Computed values

surface reaction HCl(ads) + O(ads) → OH(ads) + Cl(ads) on Si-terminated IrSi(011) (b < a < c setting) by r2SCAN+rVV10//rev-vdW-DF2 (remark: not checked against measurements) => reaction energy with each species adsorbed separately -2.72 eV
wurtzite GaN, P$_\text{N}$-H$_\text{i}$ pair, in its lowest form at each charge by DD-r2SCAN (remark: not checked against measurements) => (+1/-1) CTL above the VBM 2.87 eV, pressure dependence of the (+1/-1) level above E$_{V}$, d(E$_{T}$ − E$_{V}$)/dP -6 meV/GPa, pressure coefficient of the depth of the (+1/-1) charge transition level below the conduction band edge 44 meV/GPa
threefold-coordinated Si atom with one dangling bond and three N neighbours, near the interface between Si$_{3}$N$_{4}$ and the polar faces of Al$_{0.25}$Ga$_{0.75}$N, 1.0 Å into the amorphous Si3N4 from interface 2, the N face, (000-1), of Al0.25Ga0.75N against Si3N4, total charge 0, reaction: Si• + H2O → Si-OH + H by r2SCAN + harmonic transition-state theory (remark: one path at one site in one model; the released atom ends up bonded, not free; only H's modes are counted; no tunnelling; not checked against measurements) => hydrogen/deuterium rate ratio of the forward reaction at 125 °C 4.5, hydrogen/deuterium rate ratio of the forward reaction at 400 °C 2.6, ratio of reverse rate constants for H and D, k$_{r}$(H)/k$_{r}$(D), at 125 °C 2.3, ratio of reverse rate constants for H and D, k$_{r}$(H)/k$_{r}$(D), at 400 °C 1.7
gas-phase dissociative electron attachment e⁻ + MnCp → Mn + Cp⁻ by B2GP-PLYP-D3(BJ)//ωB97X-D3(BJ) (remark: not checked against measurements) => thermochemical onset at 0 K 0.52 eV
alpha-Al2O3 (R-3c), interstitial Fe, charge -1, spin 1/2, about C1 symmetry, nucleus: Al with 6 O at 1.84 to 1.98 Å and 1 Fe at 2.26 Å, 2.26 Å from the atom with the most spin by DFT-HSE06 (remark: this charge is never the stable one; the isotropic part lacks core polarization) => isotropic component of the aluminum-27 hyperfine interaction -21.0 MHz, ²⁷Al anisotropic hyperfine constant b (A∥ = a + 2b) 1.85 MHz
diamond (C), substitutional vanadium, charge -1, 2 unpaired electrons, no free-carrier scattering, 1e20 defects/cm³ by HSE06 (partly with r2SCAN force constants) + T-matrix and Boltzmann transport (remark: the same calculation in r2SCAN missed its lab check on dopants that give free carriers; leaves out scattering by the defect's spin or reorientation; from a small supercell, whose images affect the defect strongly) => lattice thermal conductivity at 300 K with defect scattering from the mass difference only 787 W/(m K), lattice thermal conductivity at 300 K with defect scattering from force-constant changes only 765 W/(m K)
MoP (No. 187), freestanding 0.48 nm thick membrane with (0001) surface orientation, made, 3 atomic layers, both faces Mo-terminated by PBEsol on rescaled r2SCAN geometries (remark: not checked against measurements) => E − E$_{bulk}$ per atom (0 K, μ of excess atoms set to that of metallic Mo) 1.327 eV atom⁻¹, E$_{excess}$/A$_{nominal}$ at 0 K (surplus atoms vs. metallic Mo) 3.57 J m-2
gas-phase reaction InMe2(NEt2) → InMe2(NHEt) + C2H4 by CCSD(T)//PBE0-D3(BJ) (remark: not checked against measurements) => single-step enthalpy barrier at 298 K 258.6 kJ/mol
Al(110) substrate with a pseudomorphic Ti coating, 1 monolayer by r2SCAN+rVV10 => vacuum level relative to the Fermi level 4.03 eV, shortest distance between the first layer and substrate Al atoms 2.73 Å, absolute Hirshfeld spin moment per atom of the top layer 1.50 μ_B, d-band center of the top layer relative to the Fermi level 1.08 eV
the aqueous conversion of [Fe(C2H4NO2)(OH)(H2O)3]⁺ (octahedral, sextet, ligand bound by 1 amine N and 1 carboxyl O) to [Fe(C2H5NO2)(OH)2(H2O)3]⁺ (octahedral, sextet, ligand bound by 1 carboxyl O, protonated at amine N), balanced by liquid water; ligand, in any protonation state: glycinate by LC-ωPBE-D3(BJ)/SMD//B3LYP-D4 with no outer waters (remark: not checked against measurements) => change in standard Gibbs free energy at 25 °C 21.2 kJ/mol
(102) twin boundary in C54-phase TiSi$_{2}$, with a the shortest axis and c the longest by DFT-PBEsol (remark: not checked against measurements; the work of separation may be too high; may not be converged) => work of separation 3.44 J m-2
gas-phase reaction Ga(OtBu)3 + H2S → Ga(OtBu)2(SH) + tBuOH by CCSD(T)//PBE0-D3(BJ) (remark: not checked against measurements) => reaction enthalpy at 298 K -21.1 kJ/mol